Simulation summary

When an O vacancy near the interface of amorphous Al2O3 on amorphous SiO2 (2.6 Å into the amorphous Al2O3 from interface 1, total charge 0, reaction: the O vacancy + H2 → 2 H on its cations) is calculated with r²SCAN + harmonic transition-state theory (remark: one path at one site in one model; only H's modes are counted, with one too many at the saddle; no tunnelling; not checked against measurements), the ratio of forward rate constants for H and D, kf(H)/kf(D), at 125 °C is 1.9, the ratio of forward rate constants for H and D, kf(H)/kf(D), at 400 °C is 1.5, the hydrogen-to-deuterium isotope effect on the backward reaction rate at 125 °C is 1.1 and the hydrogen-to-deuterium isotope effect on the backward reaction rate at 400 °C is 1.1.
We ran r²SCAN + harmonic transition-state theory on a regular Si-N bond near the nitrided SiO₂/4H-SiC interface on the polar faces (1.2 Å into the 4H-SiC from interface 2, the C face, (000-1), of 4H-SiC against nitrided SiO2, total charge 0, reaction: among the atoms of Si-N + H2O, a step that breaks O-H and forms N-H and Si-O) (remark: one path at one site in one model; a more direct path may be much lower; only H's modes are counted; no tunnelling; not checked against measurements) and found that its ratio of forward rate constants for H and D, kf(H)/kf(D), at 125 °C is 3.9, its ratio of forward rate constants for H and D, kf(H)/kf(D), at 400 °C is 2.4, its hydrogen-to-deuterium isotope effect on the backward reaction rate at 125 °C is 3.7 and its hydrogen-to-deuterium isotope effect on the backward reaction rate at 400 °C is 2.3.